- cubic Fe3Pd (210) (Fm-3m): r2SCAN specific surface energy 2.18 J/m2
- orthorhombic Mg6Pd3Sn (001) (Cmmm): r2SCAN specific surface energy 0.93 J/m2
- tetragonal CaPt2Si2 (103) (I4/mmm): r2SCAN specific surface energy 1.03 J/m2
- RbKBi2O6 (P4/mmm), (100) surface: r2SCAN specific surface energy 0.71 J/m2
- MgZr7O15 (P-1), (11-3) surface: r2SCAN specific surface energy 1.01 J/m2
- trigonal cesium selenite (11-22) (P-3m1): r2SCAN specific surface energy 0.21 J/m2
- orthorhombic BeGeP2 (102) (Pmma): r2SCAN specific surface energy 0.89 J/m2
- orthorhombic nitrosyl fluoride (301) (Pnma): r2SCAN+rVV10 specific surface energy 0.15 J/m2
- tetragonal KBa3Zr2Nb2O12 (210) (P-4m2): r2SCAN specific surface energy 1.36 J/m2
- orthorhombic Rb2KAg9Au6 (100) (Pnma), another cut: r2SCAN specific surface energy 0.57 J/m2
- tetragonal PmCu2BS4 (103) (I-42m): r2SCAN specific surface energy 0.63 J/m2
- tetragonal HfZrIr2Sb2 (100) (P-4m2): r2SCAN (remark: may be polar) specific surface energy 1.78 J/m2
- orthorhombic Cs2GeCl2F2 (010) (Fmm2): r2SCAN+rVV10 specific surface energy 0.16 J/m2
- tetragonal LuCuAl4 (101) (I4/mmm): r2SCAN specific surface energy 1.42 J/m2
- hexagonal TiReC2 (10-10) (P63/mmc): r2SCAN specific surface energy 2.11 J/m2
- rhombohedral Cu2VTe2 (01-15) (R-3m): r2SCAN+rVV10 specific surface energy 0.80 J/m2